First-principles data

With BEEF-vdW, we obtain for Zn$_{5}$S$_{4}$Se in No. 82 (remark: doubtful: it includes the strain energy of another functional's geometry) a formation energy per atom of -0.84 eV per atom. Calculations on arsenic-site aluminum in Fe$_{3}$As in No. 223 (substitution level 1/8) with PBEsol+DMFT yield a largest long-lived d-shell local moment in the paramagnetic state of 1.591 Bohr magnetons and an instantaneous d-shell moment (maximum over sites) of 2.239 Bohr magnetons. With vdW-DF-cx, we obtain for Zr$_{4}$Se$_{2}$Te$_{3}$S$_{3}$ in No. 8 (remark: doubtful: it includes the strain energy of another functional's geometry) a formation energy per atom of -1.39 eV per atom. Calculations on tantalum-site antimony (site 1 of 3) in Ta$_{2}$S$_{3}$ in No. 182 (substitution level 1/24) with HSE06 yield an average DOS within approximately ±0.4 eV of the Fermi level of 0.332 states/eV per atom. With HSE06+D3, we obtain for a two-dimensional (2D) nanosheet of Sb$_{2}$STe$_{2}$ in No. 10 (3-layer) a theoretical energy gap of 0.57 eV. With PET-OMat-S (machine-learned potential), we obtain for the (10-10) surface of GaAl2As3 in P63mc (10.4 Å film) a surface energy per unit area of 0.58 J m⁻². Calculations on gallium-site germanium in Ga$_{3}$Ru$_{2}$La in No. 191 (substitution level 1/18) with vdW-DF-cx (remark: doubtful: it includes the strain energy of another functional's geometry) yield a ΔE$_{sub}$ of 0.12 eV. With PBEsol, we obtain for the (1 1 0) surface plane of KRbBrI in No. 123 (t$_{film}$ = 10.4 Å) a CBM depth below vacuum of 1.70 eV. With PBEsol, we obtain for Y$_{3}$AsSb$_{2}$ in No. 69 a θ$_{D}$^el of 291.4 K. With HSE06+D3, we obtain for ZnSn$_{4}$MgO$_{6}$ in No. 8 an electron effective mass of 0.53 m₀. With SevenNet-0 (machine-learned potential), we obtain for PtCoLa$_{2}$Ge$_{4}$ in No. 38 a volume of 20.5 Å3/atom. Calculations on Au$_{4}$Fe in No. 139 with PBEsol yield an average DOS within approximately ±0.2 eV of the Fermi level of 0.539 states/eV per atom, a spin polarisation near the Fermi level of -41.94 %, a G$_{VRH}$ of 36.47 GPa, a VRH Young's modulus of 102.2 GPa, an elastic tensor component C$_{11}$ of 236.2 GPa and an elastic tensor component C$_{12}$ of 128.3 GPa. Calculations on Tl substituting for In in Mg4Ag3In in P4/mmm (1 in 4) with OFR2 yield an average DOS within approximately ±0.4 eV of the Fermi level of 0.274 states/eV per atom. Calculations on a neutral aluminum-on-antimony antisite (site 3 of 3) in Al$_{5}$InAs$_{3}$Sb$_{3}$ in No. 156 (36-atom cell, chemical potentials of the pure elements) with PBEsol yield a formation energy of 2.33 eV. Calculations on manganese-site nickel in MnRb$_{2}$F$_{5}$ in No. 123 (substitution level 1/4) with r²SCAN (remark: doubtful: the moment doesn't fit the electron count, so bands are partly filled on this k-mesh) yield a theoretical largest E$_{g}$ near the Fermi energy of 0.981 eV and a theoretical gap between the highest occupied and lowest unoccupied levels of 0.000 eV. With TM, we obtain for Sn$_{2}$Tl$_{3}$AlLa$_{3}$ in No. 8 a volume of 28.5 Å3/atom. Calculations on Cu$_{3}$PtCo in No. 8 with HSE06 yield a volume of 12.9 Å3/atom. With LDA, we obtain for the (1 0 0) surface plane of MoCs$_{2}$OCl$_{5}$ in No. 107 (t$_{film}$ = 7.2 Å) an ionisation energy of 5.19 eV. Calculations on a neutral nickel-on-aluminum antisite in AlNiCoFe in No. 216 (32-atom cell, chemical potentials of the pure elements) with HSE06 (remark: doubtful: it includes the strain energy of another functional's geometry) yield a formation energy of 1.43 eV. With HISS, we obtain for the (100) surface of BaCuCoF6 in C2 (8.4 Å film) a CBM depth below vacuum of 5.39 eV. With HSE06, we obtain for the (110) surface of TiWB2 in Amm2 (4.4 Å film) a theoretical energy gap of 0.00 eV. Calculations on Ag12In3Au in Im-3m with PBEsol yield a volume of 17.4 Å3/atom. Calculations on a slab model of the (001) surface of Rh$_{2}$Ta (approx. thickness 12 Å, Ir instead of the outermost Rh) with r²SCAN yield an average DOS within approximately ±0.2 eV of the Fermi level of 0.481 states/eV per atom. With r²SCAN, we obtain for Fe4Pt3Ni2 in C2/m an average DOS within approximately ±0.4 eV of the Fermi level of 0.610 states/eV per atom, a spin polarisation near the Fermi level of -54.22 % and a maximum local spin moment of 3.130 Bohr magnetons.